Crystal	System	Method	Result
gaseous B(SH)2⁺	singlet, cation of: bis(sulfanyl)boron	ωB97X-D3(BJ)	centre-to-ligand B–S distance 1.697 angstrom; S-B-S bond angle 177 degrees
gaseous B(SH)	name: (sulfanyl)boron	ωB97X-D3(BJ)	d(B–S) 1.803 angstrom
gaseous [B(SMe)3]2	-	PBE0-D3(BJ)	d(B-S), centre to ligand 1.798 angstrom; intrinsic atomic orbital charge on the central B -0.22 e; net Bader charge on the B center 1.71 e; internuclear distance between the central atoms 3.605 angstrom